Computed values

Cmce LaOS(201)/F-43m GaAs(100) heterojunction, lattice match 2 by r²SCAN+rVV10 with HSE06 band edges => valence offset (film less substrate) -1.05 eV, conduction offset (film less substrate) 0.157 eV
R-3c FeBO₃(0001)/Fm-3m K₂Se(111) heterojunction by r²SCAN+rVV10 with HSE06 band edges => valence offset (film less substrate) -2.24 eV, conduction offset (film less substrate) -1.47 eV